Calculated properties

When the reaction 4 PtSi(s) + PtCl2(CO)2(g) → 5/2 Pt2Si(s) + SiO2(s) + 2 C(s) + 1/2 SiCl4(g) is calculated with rev-vdW-DF2 (remark: this method missed its lab check, putting depositions too far uphill), the ΔE_elec of reaction is -7.60 eV, the ΔG_rxn (200 °C, each gas at 1 bar) is -6.58 eV, the ΔG_rxn (300 °C, each gas at 1 bar) is -6.39 eV and the ΔG_rxn (400 °C, each gas at 1 bar) is -6.19 eV.

When the gas-phase dissociation InMe2(CH2Ph)⁻ → InMe(CH2Ph) + CH3⁻ is calculated with ωB97M-V//ωB97X-D3(BJ) (remark: not checked against measurements), the energy change on dissociation at 0 K is 3.19 eV.

We ran RPBE//r²SCAN+rVV10 on the reaction N-H* + AlBr3 → N-AlBr2* + HBr (first ligand exchange) on AlN(10-10) passivated with NH2 on Al and H on N, one on each top-layer atom (cell cross-section 0.93 nm² parallel to the surface) (remark: not checked against measurements) and found that its precursor-state adsorption energy before reaction (negative = bound) is -0.95 eV, its reaction energy after desorption of the gaseous product, relative to the separated reactants is -0.29 eV, its reaction energy ΔE, separated reactants → separated products, at the most favorable site found is -0.39 eV, its pre-desorption reaction energy, from separated reactants to adsorbed products is -0.99 eV and its desorption energy E_des (gaseous product) is 0.70 eV.

When an O atom (bonded to 1 In and 2 Ga; 2.90 Å from the defect) at an O vacancy (charge 0; the missing O was bonded to 1 In and 2 Ga; nearest metals Ga at 1.4 Å, Ga at 1.6 Å, In at 2.6 Å, In at 3.8 Å and In at 3.9 Å) in amorphous In-Ga-O with In:Ga = 1:1 is calculated with r²SCAN (remark: not checked against measurements; a learned potential made the glass; with the core hole its sign may differ), the O 1s XPS binding energy shift (initial-state approximation) referenced to the mean of all O sites in the defect-free film is -0.22 eV and the initial-state chemical shift of the O 1s XPS binding energy from the same atom's defect-free value is -0.03 eV.